Simulation summary

r²SCAN+rVV10 gives a surface Ru atom (bonded to H and 9 Ru, and to C of the adsorbate; 1.0 Å below the adsorbate-free surface's top heavy atom) beside the adsorbed product of the step Ru(dmbd)(CO)3 → C9H9O3Ru* + H* (Ru(dmbd)(CO)3 dissociates at a C-H bond of one of the diene's methyls; dmbd = 2,3-dimethylbutadiene) on Ru(0001)-(2×2) with 0.25 ML of O in hcp sites (adsorbed at an areal density of 0.99/nm²) (remark: the product may have lower forms) a Ru–H bond length of 1.81 Å, a shortest Ru–Ru bond of 2.65 Å, a maximum bond distance r_max(Ru–Ru) of 2.80 Å and a r(Ru_surf–C_ads) of 2.26 Å.